Within r²SCAN+rVV10//rev-vdW-DF2, HBr* on W(110) (remark: the same calculation in rev-vdW-DF2 missed its lab check on binding energies) is found to have a ΔG of adsorption at 200 °C and a pressure of 10 Pa, harmonic adsorbate model of 0.50 eV, a ΔG of adsorption at 300 °C and a pressure of 10 Pa, harmonic adsorbate model of 0.70 eV and a ΔG of adsorption at 400 °C and a pressure of 10 Pa, harmonic adsorbate model of 0.91 eV.